Computed values

Within r2SCAN, BiPd6Sr2 (space group C2/m) is found to have a D(E_F) of 0.51 per eV per atom. Within r2SCAN, BaPdSi4 (space group C2/m) is found to have a magnitude of the Pd quadrupole coupling constant of 44.5 MHz and a highest Pd NQR frequency of 12.3 MHz. Within r2SCAN+rVV10, the 121Sb Mössbauer spectrum of Au3SbSn (space group P21/m) is found to have an isomeric shift of Sb referred to InSb of -0.70 mm/s, an electric quadrupole interaction parameter eQV_zz for antimony of 7.27 mm/s, a V_zz(Sb) of -16.6 ×10²¹ V/m² and a quadrupole asymmetry parameter for antimony of 0.82. Within r2SCAN, GaNiPdZr (space group F-43m) is found to have a mean atomic volume of 15.3 A^3/atom.